## β-V2N (P-31m)
r²SCAN+rVV10 results
average DOS within approximately ±0.4 eV of the Fermi level: 0.568 states/eV per atom

## cadmium mercury tin selenide CdHgSn2Se2 (Pccm, #49), SL with (m, n) = (1, 1)
r²SCAN-L results
remark: doubtful
average DOS within approximately ±0.4 eV of the Fermi level: 0.174 states/eV per atom

## MnIrPt2 intermetallic (P4/mmm, #123)
r2SCAN results
remark: not the ground state
average DOS within approximately ±0.4 eV of the Fermi level: 0.817 states/eV per atom
spin polarisation near the Fermi level: 34.95 %
G_Hill: 124.5 GPa
Young's modulus (Voigt–Reuss–Hill average): 320.2 GPa
second-order elastic constant C11: 363.9 GPa
second-order elastic constant C12: 192.4 GPa

## AlAg intermetallic (P-3m1, #164), SL with (m, n) = (4, 4)
LDA results
average DOS within approximately ±0.4 eV of the Fermi level: 0.294 states/eV per atom

## MgPt2Si2 (Cmcm)
r2SCAN results
average DOS within approximately ±0.4 eV of the Fermi level: 0.240 states/eV per atom

## YNi2SiGe (Pma2, #28), SL with (m, n) = (2, 2)
r²SCAN+rVV10 results
average DOS within approximately ±0.4 eV of the Fermi level: 0.494 states/eV per atom

## ReAuGa2 intermetallic (Pmma, #51)
PBEsol results
average DOS within approximately ±0.4 eV of the Fermi level: 0.449 states/eV per atom

## iron indium sulfide Fe2InS2 (I4/mmm, #139)
MS-PBEl results
average DOS within approximately ±0.4 eV of the Fermi level: 0.478 states/eV per atom

## PtCu3 intermetallic (R-3m, #166)
WC results
average DOS within approximately ±0.4 eV of the Fermi level: 0.339 states/eV per atom

## HfZrAl intermetallic (Amm2, #38), SL with (m, n) = (1, 1)
r²SCAN-L results
average DOS within approximately ±0.4 eV of the Fermi level: 0.852 states/eV per atom

## barium iron ruthenium oxide Ba2FeRuO6 (Fm-3m, #225)
PBEsol results
average DOS within approximately ±0.4 eV of the Fermi level: 0.569 states/eV per atom
spin polarisation near the Fermi level: 42.81 %
maximum local spin moment: 3.665 Bohr magnetons

## PtMn4 intermetallic (I4/m, #87)
PBEsol results
remark: not the ground state; doubtful
average DOS within approximately ±0.4 eV of the Fermi level: 1.459 states/eV per atom

## MnCoFe2 intermetallic (P4/mmm, #123), SL with (m, n) = (1, 1)
OFR2 results
average DOS within approximately ±0.4 eV of the Fermi level: 0.851 states/eV per atom
spin polarisation near the Fermi level: 14.79 %
maximum local spin moment: 2.476 Bohr magnetons

## hafnium zinc nitride Hf2ZnN (Cmcm, #63)
PBEsol results
average DOS within approximately ±0.4 eV of the Fermi level: 0.399 states/eV per atom

## CoCuPtAl2 intermetallic (Pmn21, #31), SL with (m, n) = (2, 2)
r2SCAN results
average DOS within approximately ±0.4 eV of the Fermi level: 0.490 states/eV per atom

## calcium lead copper oxide CaPbCu4O6 (Pmm2, #25), SL with (m, n) = (1, 1)
LDA+U results
average DOS within approximately ±0.4 eV of the Fermi level: 0.304 states/eV per atom